Computed values

We ran GGA-PBE on Au2 Cs3 Rb3 Te2 [R3] and found that its E_f is -0.68 eV atom⁻¹.
We ran r²SCAN on Er1 Pt2 Si2 [P4/nmm] and found that its E_f is -1.14 eV atom⁻¹.
When O3 U1 [P6/mmm] is calculated with r2SCAN+U, the E_f is -2.98 eV atom⁻¹. In the lab, O3 U1 (γ) shows a formation enthalpy of -1223.8 kJ/mol (298.15 K).
When O4 Rb2 Re1 [C2/m] is calculated with r²SCAN, the E_f is -1.93 eV atom⁻¹.
We ran r2SCAN+rVV10 on Lu2TeO6 [P42/mnm] and found that its E_f is -2.77 eV atom⁻¹.
When Mg1 O6 Ra2 Re1 [Fm-3m] is calculated with r²SCAN, the E_f is -2.61 eV atom⁻¹.
We ran r²SCAN on Co1 P2 U1 [P4/nmm] and found that its E_f is -0.88 eV atom⁻¹.
We ran r2SCAN+U on Fe3 La4 O12 [P-1] and found that its E_f is -2.71 eV atom⁻¹.
We ran r²SCAN on Li5ZrN3 [R3m] and found that its E_f is -0.80 eV atom⁻¹.
We ran r²SCAN on Cu2 O3 [Fdd2] and found that its E_f is -0.55 eV atom⁻¹.
When La2O2Se [Pnma] is calculated with GGA-PBE, the E_f is -3.04 eV atom⁻¹.
When Mn(NH2)2 [C2/c] is calculated with r2SCAN+rVV10, the E_f is -0.38 eV atom⁻¹.
When B2 Cr1 Li1 O5 [P-1] is calculated with r2SCAN+U, the E_f is -2.50 eV atom⁻¹.
We ran r2SCAN+U on F3 Tl1 V1 [Pm-3m] and found that its E_f is -2.61 eV atom⁻¹.
We ran r²SCAN on Nb3 W1 [Pm-3n] and found that its E_f is 0.08 eV atom⁻¹.
When I2 Nb1 O1 [C2] is calculated with HSE06+D3, the E_f is -1.35 eV atom⁻¹.